First-principles data

## F4Rb2S2Te [C2/m, no. 12]
GGA-PBEsol results
bulk modulus: 10 GPa

## AlPtNiZn [I-4m2]
GGA-PBEsol results
bulk modulus: 189 GPa

## As5BGa2In2 [I-4m2, no. 119]
GGA-PBEsol results
bulk modulus: 70 GPa

## GeLu2Rh3 [R-3m, no. 166]
GGA-PBEsol results
bulk modulus: 164 GPa

## O4SnZr [I4_1md, no. 109]
GGA-PBEsol results
bulk modulus: 199 GPa

## Li3Ti3Ir3Sn2Si [Imm2]
PET-OMat-S (machine-learned potential) results
bulk modulus: 145 GPa

## In4LaY [F-43m]
PET-MAD-S 1.6 (machine-learned potential) results
bulk modulus: 62 GPa

## C3W2Zr2 [R-3m, no. 166]
GGA-PBEsol results
bulk modulus: 279 GPa

## La2RhSe [P4/mmm]
GGA-PBEsol results
bulk modulus: 74 GPa

## AlInSe2 [C2/c, no. 15]
GGA-PBEsol results
bulk modulus: 22 GPa

## BaCa3Zn2 [P4mm, no. 99]
PET-OMat-S (machine-learned potential) results
bulk modulus: 20 GPa

## NiPt2Si6 [P-3m1, no. 164]
GGA-PBEsol results
bulk modulus: 162 GPa

## Cu7Sn [Fm-3m, no. 225]
GFN1-xTB (tight binding) results
bulk modulus: 100 GPa

## B2HfPbS6 [R-3, no. 148]
MACE-MPA-0 (machine-learned potential) results
bulk modulus: 56 GPa

## Rh3SiY2 [R-3m, no. 166]
PET-OMat-S (machine-learned potential) results
bulk modulus: 137 GPa

## Pd3Si2 [R-3m]
HSE results
bulk modulus: 154 GPa